Cl substituting for Si at the coincidence interface of B20 CoSi(001) with two sheets of graphene, one solute atom per 0.77 nm², matched at 4:15 surface cells, rotated by 15°, graphene strained by 0.8% and -3% by r2SCAN+rVV10 (remark: the same calculation in r2SCAN missed its lab check; an idealized interface, with no sites tried inside the graphene; r2SCAN probably overstates its magnetism; may not be fully relaxed; the host has moments that may be an artifact; the interface was relaxed in a higher electronic state) => strengthening/embrittling energy per solute atom in the Rice-Wang model (solute on the cleaved graphene face, embrittling when negative) 2.59 eV, change in the ideal work of separation per unit area, solute on the graphene side of the fracture 0.54 J/m2
an antiparallel bilayer of CdI2-type ZnCl2 on GaS midway between AbbA BaC and AbbA CbA stacking, sites lettered from the bottom, anions in capitals, strained to a common lattice by optB86b-vdW (remark: not checked against measurements) => total energy relative to the AbbA BaC-stacked bilayer 11.00 meV per unit cell, distance from the top atomic plane of the lower layer to the bottom atomic plane of the upper layer 3.215 angstrom, change in electrostatic potential from the bottom vacuum to the top vacuum 71.5 mV
CHCHCH on Al-terminated NiAl(100) by r2SCAN+rVV10//rev-vdW-DF2 (remark: the same calculation in rev-vdW-DF2 missed its lab check) => E_form using CH₄ gas and H₂ gas as references 2.00 eV
reaction Cu(P(CH3)3)(Cp)* → Cu(cyclo[CCHCHCHCH])(P(CH3)3)* + H* on Al-terminated θ-CuAl2(001) precovered with 6.0 C2H5 per nm², 1.83 nm² of surface per periodic cell by rev-vdW-DF2 (remark: this method missed its lab check on clean surfaces' barriers; the barrier may be too high, as the path starts above the reactants' lowest state; the surface itself rearranges; the layer rearranges into a higher form than its reference, and a lower one may exist; the search may have missed a lower arrangement of the layer; it binds differently on the clean surface) => difference in gas-referenced transition-state energy between the covered and clean surfaces (covered − clean) 3.13 eV
metathesis reaction Al(CH₃)₂Cl + SiCl(CH₃)₃ → Al(CH₃)Cl₂ + Si(CH₃)₄ in the gas phase by ωB97X-D3(BJ) => entropy of reaction at 298 K and 1 bar -20.5 J/(mol K), change in zero-point energy on reaction 3.2 kJ/mol
clean Ru(0001), band of the Ru-W stretch of W bonded to four F and three Ru (mixed with the Ru-F stretch of F bonded to Ru and W; one mode per cell) at the reacting site after the step WF5* → WF4* + F* (earlier: WF6 dissociates at its bond to F), cell covering 1.0 square nanometres by DFT (PBEsol) (remark: not checked against measurements; the product may have lower forms) => IR band intensity per simulation cell (electric field along the surface normal) 7.7 km/mol
interstitial H near the interface of amorphous Al2O3 on ZnO(11-20), 2.7 Å into the amorphous Al2O3 from interface 1, bonded to 1 O at charge +1, bonded to 2 Al at charge -1, Fermi level at the VBM of ZnO, against H2 molecules by r2SCAN meta-GGA (remark: one site in one model; not checked against measurements) => defect formation energy in charge state -1 2.80 eV
(101) surface of α-cristobalite SiO₂ with a single-silanol density of 4.9 nm⁻², O atom (in C6H18N3O3Zr; bonded to O and C; accepting an H bond from O) of the adsorbed product of the step O-Zr(NMe2)3* + O3 → O-Zr(NMe2)2(NMeCH2-OOOH)* (earlier: Zr(NMe2)4 binds at O-H and loses NMe2 as HNMe2), adsorbate coverage of 0.61 per nm² by PBEsol ΔSCF on r2SCAN+rVV10 geometries (remark: not checked against measurements; the product may have lower forms; less sure, as electrons probably drifted into a level that the hole pulls down) => O 1s core-level shift with respect to O bound to another O in gaseous O₃ -2.88 eV
GaAs(001)-c(4×4)α, otherwise clean, reaction AsH3(g) + Cl* → AsH2* + HCl(g) (exchange with a surface group; the molecule's H atom bonds to the surface group's Cl atom, and the rest of the molecule stays on the surface) at a surface Ga atom, an adjacent As H-terminated, middle dimer in its block, cell 1.28 nm² by rev-vdW-DF2//r2SCAN+rVV10 (remark: not checked against measurements; a lower path may exist; the barrier may be largely the molecule's release from another site) => Ea (relative to the adsorbed state) 1.38 eV, TS energy vs. separated reactants 0.84 eV, backward barrier from the adsorbed products 0.26 eV
the aqueous cleavage of the Si-H bond of Si(SiH3)3-H (a cluster model of silicon) by HF, 4 further explicit waters, etchant at 1 mol/L, associative path by ωB97M-V/C-PCM//B3LYP-D4 (remark: this method missed its lab check; the change with temperature is unreliable) => common logarithm of the transition-state theory (TST) rate per bond per second in 1 molar etchant at 80 °C -3.9
gaseous Ga(C2H5)(OH)2 by ωB97X-D3(BJ) => dipole moment 2.42 D
diamond-cubic Ge, Bi_Ge-As_Ge, at the measured lattice, charge 0, atom: As with 3 Ge at 2.44 Å, part of the defect by PBEsol ΔSCF on r2SCAN geometries (remark: such values missed their lab check; one k-point can split like atoms by about 0.3 eV; less sure, as charge may have moved towards the hole) => As 3d binding energy minus that of arsenic substituting for germanium in charge state +1 -1.01 eV